First-principles data

Task: estimate the r2SCAN result for La₄SrSi₃O₁₃ in P3̄, No. 147.
Answer: elongation ratio of the Wulff shape 1, Wulff shape flatness 1.39, Wulff area fraction of the main facet family 31 %, mean surface energy of the equilibrium morphology 1.113 J/m^2, energy of formation of a 5 nm nanocrystal -3.438 eV per atom and sphericity of the Wulff shape 0.92

Task: estimate the r2SCAN+rVV10 result for CaMg12 in I4/mmm.
Answer: elongation ratio of the Wulff shape 1, Wulff shape flatness 1.045, Wulff area fraction of the main facet family 24 %, mean surface energy of the equilibrium morphology 0.83 J/m^2, energy of formation of a 5 nm nanocrystal 0.138 eV per atom and sphericity of the Wulff shape 0.98

Q: What does r2SCAN+rVV10 give for GaAg₆Mg₂ in P4₂/mnm, No. 136?
A: The elongation ratio of the Wulff shape is 1.03, the Wulff shape flatness is 1, the Wulff area fraction of the main facet family is 50 %, the mean surface energy of the equilibrium morphology is 1.18 J/m^2, the energy of formation of a 5 nm nanocrystal is 0.047 eV per atom and the sphericity of the Wulff shape is 0.95.

Task: estimate the r2SCAN+rVV10 result for MgLaSi in I4/mmm, No. 139.
Answer: elongation ratio of the Wulff shape 1, Wulff shape flatness 1.41, Wulff area fraction of the main facet family 35 %, mean surface energy of the equilibrium morphology 0.97 J/m^2, energy of formation of a 5 nm nanocrystal -0.377 eV per atom and sphericity of the Wulff shape 0.87

Task: estimate the r2SCAN+rVV10 result for Sc3Pt2In3 in P-62m.
Answer: elongation ratio of the Wulff shape 1, Wulff shape flatness 1.05, Wulff area fraction of the main facet family 51 %, mean surface energy of the equilibrium morphology 1.493 J/m^2, energy of formation of a 5 nm nanocrystal -0.723 eV per atom and sphericity of the Wulff shape 0.95

Q: What does r2SCAN give for Ta₂Hf₂C₃ in C2/m, No. 12?
A: The elongation ratio of the Wulff shape is 1.06, the Wulff shape flatness is 1.039, the Wulff area fraction of the main facet family is 63 %, the mean surface energy of the equilibrium morphology is 2.25 J/m^2, the energy of formation of a 5 nm nanocrystal is -0.613 eV per atom and the sphericity of the Wulff shape is 0.84.

Q: What does r2SCAN+rVV10 give for Sr4Bi2O in I4mm?
A: The elongation ratio of the Wulff shape is 1 and the mean surface energy of the equilibrium morphology is 0.661 J/m^2.

Task: estimate the r2SCAN+rVV10 result for Pd₃Mg₅ in I4/mcm, No. 140.
Answer: elongation ratio of the Wulff shape 1, Wulff shape flatness 1.12, Wulff area fraction of the main facet family 32 %, mean surface energy of the equilibrium morphology 1.176 J/m^2, energy of formation of a 5 nm nanocrystal -0.348 eV per atom and sphericity of the Wulff shape 0.97

Task: estimate the r2SCAN+rVV10 result for Sc2SnO2 in I4/mmm.
Answer: elongation ratio of the Wulff shape 1.11, Wulff shape flatness 1, Wulff area fraction of the main facet family 51 %, mean surface energy of the equilibrium morphology 0.97 J/m^2, energy of formation of a 5 nm nanocrystal -2.589 eV per atom and sphericity of the Wulff shape 0.90

Task: estimate the r2SCAN result for Pd₃LaP₂ in C2/m, No. 12.
Answer: elongation ratio of the Wulff shape 1.02, Wulff shape flatness 1.029, Wulff area fraction of the main facet family 41 %, mean surface energy of the equilibrium morphology 1.06 J/m^2, energy of formation of a 5 nm nanocrystal -0.847 eV per atom and sphericity of the Wulff shape 0.91

Q: What does r2SCAN give for Fe2Co4GaSi in R-3m?
A: The elongation ratio of the Wulff shape is 1.006, the Wulff shape flatness is 1, the mean surface energy of the equilibrium morphology is 2.45 J/m^2, the energy of formation of a 5 nm nanocrystal is -0.137 eV per atom and the sphericity of the Wulff shape is 0.94.

Q: What does r2SCAN+rVV10 give for hexagonal HfB₂?
A: The elongation ratio of the Wulff shape is 1, the Wulff shape flatness is 1.02, the mean surface energy of the equilibrium morphology is 3.52 J/m^2, the energy of formation of a 5 nm nanocrystal is -0.821 eV per atom and the sphericity of the Wulff shape is 0.94.

Q: What does r2SCAN give for GaBiTeO₆ in P312, No. 149?
A: The elongation ratio of the Wulff shape is 1, the Wulff shape flatness is 1.169, the Wulff area fraction of the main facet family is 42 %, the mean surface energy of the equilibrium morphology is 0.91 J/m^2, the energy of formation of a 5 nm nanocrystal is -1.394 eV per atom and the sphericity of the Wulff shape is 0.93.

Q: What does r2SCAN give for IrGaO₄ in Cmmm, No. 65?
A: The elongation ratio of the Wulff shape is 1.05, the Wulff shape flatness is 2.01, the Wulff area fraction of the main facet family is 47 %, the mean surface energy of the equilibrium morphology is 1.242 J/m^2, the energy of formation of a 5 nm nanocrystal is -1.214 eV per atom and the sphericity of the Wulff shape is 0.84.

Task: estimate the r2SCAN result for ZrMnGe in Pnma.
Answer: elongation ratio of the Wulff shape 1.04, Wulff shape flatness 1.01, Wulff area fraction of the main facet family 35 %, mean surface energy of the equilibrium morphology 1.78 J/m^2, energy of formation of a 5 nm nanocrystal -0.465 eV per atom and sphericity of the Wulff shape 0.94

Task: estimate the r2SCAN result for AlGaGd in P6̄m2, No. 187.
Answer: elongation ratio of the Wulff shape 1, Wulff shape flatness 1.13, mean surface energy of the equilibrium morphology 1.221 J/m^2, energy of formation of a 5 nm nanocrystal -0.414 eV per atom and sphericity of the Wulff shape 0.93